HSE06 hybrid DFT predicts that Ba2F6Zn (I4/mmm, No. 139) has a net magnetic moment μ of 0.00 Bohr magnetons per atom. DFT (PBE) gives HgMg2 (Pnma, No. 62) a net magnetic moment μ of 0.00 Bohr magnetons per atom. r2SCAN meta-GGA predicts that F5SbTl2 (Cmcm, No. 63) has a net magnetic moment μ of 0.00 Bohr magnetons per atom. r2SCAN+rVV10 predicts that LaOSe2Y (P21/m, No. 11) has a net magnetic moment μ of 0.00 Bohr magnetons per atom. r2SCAN meta-GGA gives CrLiN3Sr (P21, No. 4) a net magnetic moment μ of 0.00 Bohr magnetons per atom. r2SCAN meta-GGA predicts that Cs3TeI (R3c) has a net magnetic moment μ of 0.00 Bohr magnetons per atom. r2SCAN+U predicts that CoF2 (P-31m) has a net magnetic moment μ of 0.33 Bohr magnetons per atom. r2SCAN meta-GGA gives As2CrMnNa2 (Pccm, No. 49) a net magnetic moment μ of 0.00 Bohr magnetons per atom. r2SCAN+rVV10 gives AlLaN2 (I-42d, No. 122) a net magnetic moment μ of 0.00 Bohr magnetons per atom. r2SCAN meta-GGA gives Nb2O4Rb (Cmc21, No. 36) (remark: the magnetic order is undecided) a net magnetic moment μ of 0.04 Bohr magnetons per atom. r2SCAN+rVV10 predicts that AgSbSr (P63/mmc, No. 194) has a net magnetic moment μ of 0.00 Bohr magnetons per atom. DFT (PBE) predicts that Gd2PdN2 (I4/mmm) has a net magnetic moment μ of 0.00 Bohr magnetons per atom.